Within r²SCAN, NiCoNb4 (space group P4/mcc) is found to have a ρλ along the worst axis of 13.0 ×10⁻¹⁶ Ω m².
CuPd4Ti (space group C2/m) was studied in r²SCAN, where its ρλ along the worst axis equals 20.0 ×10⁻¹⁶ Ω m².
Within r²SCAN, Ga2Zn3Y2 (space group C2/m) is found to have a ρλ along the worst axis of 19.7 ×10⁻¹⁶ Ω m².
Within r²SCAN, Hf4AuSb (space group C2/m) is found to have a ρλ along the worst axis of 32.5 ×10⁻¹⁶ Ω m².
Within r²SCAN, AlW2Ge3 (space group P4mm) is found to have a ρλ along the worst axis of 39.3 ×10⁻¹⁶ Ω m².
Within r²SCAN, In2Au2Sr (space group I4/mmm) is found to have a ρλ along the worst axis of 17.1 ×10⁻¹⁶ Ω m².
Within r²SCAN, Ni4Zr2ScGe2Si2 (space group Immm) is found to have a ρλ along the worst axis of 44.4 ×10⁻¹⁶ Ω m².
Al4RuMg (space group Pmma) was studied in r²SCAN, where its ρλ along the worst axis equals 24.0 ×10⁻¹⁶ Ω m².
Within r²SCAN, Nb2Rh4Zn3 (space group C2/m) is found to have a ρλ along the worst axis of 34.3 ×10⁻¹⁶ Ω m².
Ni9Sc2La (space group P6_3/mmc) was studied in r²SCAN, where its ρλ along the worst axis equals 16.4 ×10⁻¹⁶ Ω m² and its spin polarization of the current equals 0.0 %.
Within r²SCAN, Y3MgRu2 (space group P4/mmm) is found to have a ρλ along the worst axis of 14.9 ×10⁻¹⁶ Ω m².
AlMg2La3 (space group P-3m1) was studied in r²SCAN, where its ρλ along the worst axis equals 20.2 ×10⁻¹⁶ Ω m².
Within r²SCAN, Ta4SiC2P (space group P-6m2) is found to have a ρλ along the worst axis of 18.6 ×10⁻¹⁶ Ω m².
ZnGa2Al4 (space group R-3m) was studied in r²SCAN, where its ρλ along the worst axis equals 7.48 ×10⁻¹⁶ Ω m².
Within r²SCAN, Zn2TiHf (space group P4/mmm) is found to have a ρλ along the worst axis of 23.8 ×10⁻¹⁶ Ω m².
Within r²SCAN, HfZrAg6 (space group Pmm2) is found to have a ρλ along the worst axis of 20.4 ×10⁻¹⁶ Ω m².
Within r²SCAN+rVV10, RuCuCs2Cl6 (space group P-3m1) is found to have a ρλ along the worst axis of 807 ×10⁻¹⁶ Ω m² and a spin polarization of the current of -100 %.
Pd12Sn3Sb (space group P4/mmm) was studied in r²SCAN, where its ρλ along the worst axis equals 53.2 ×10⁻¹⁶ Ω m².
Within r²SCAN, ZnCu3Ca2As4 (space group P-4m2) is found to have a ρλ along the worst axis of 327 ×10⁻¹⁶ Ω m².
Within r²SCAN, Fe3Ta7B8 (space group P6/mmm) is found to have a ρλ along the worst axis of 31.2 ×10⁻¹⁶ Ω m² and a spin polarization of the current of -5 %.
Within r²SCAN, Cu2RuMgY4 (space group R-3m) is found to have a ρλ along the worst axis of 15.0 ×10⁻¹⁶ Ω m².
CrV2Te3Se (space group Cm) was studied in r²SCAN, where its ρλ along the worst axis equals 359 ×10⁻¹⁶ Ω m² and its spin polarization of the current equals 78 %.
Within r²SCAN, AmAl3YbO7 (space group Cmm2) is found to have a ρλ along the worst axis of 579 ×10⁻¹⁶ Ω m² and a spin polarization of the current of 100 %.
Within r²SCAN, AuSnIrS3 (space group Cmcm) is found to have a ρλ along the worst axis of 101 ×10⁻¹⁶ Ω m².
Sc5Te8 (space group C2/m) was studied in r²SCAN+rVV10, where its ρλ along the worst axis equals 79.7 ×10⁻¹⁶ Ω m².
Sn3AlBa (space group I4mm) was studied in r²SCAN, where its ρλ along the worst axis equals 145 ×10⁻¹⁶ Ω m².
Within r²SCAN, Zn2SrLi2Ge2 (space group R-3m) is found to have a ρλ along the worst axis of 56.0 ×10⁻¹⁶ Ω m².
MgZn2-type Tc2Y was studied in r²SCAN, where its ρλ along the worst axis equals 13.0 ×10⁻¹⁶ Ω m².
PtMgSbO6 (space group P-31c) was studied in r²SCAN, where its ρλ along the worst axis equals 49.8 ×10⁻¹⁶ Ω m² and its spin polarization of the current equals -99 %.
Within r²SCAN, GaPt9V2 (space group P4/mmm) is found to have a ρλ along the worst axis of 28.7 ×10⁻¹⁶ Ω m².
Cs3Th2PuSe6 (space group C2/m) was studied in r²SCAN+rVV10, where its ρλ along the worst axis equals 91.4 ×10⁻¹⁶ Ω m² and its spin polarization of the current equals 20 %.
AlZn2Mn (space group P4/mmm) was studied in r²SCAN, where its ρλ along the worst axis equals 12.2 ×10⁻¹⁶ Ω m² and its spin polarization of the current equals 43 %.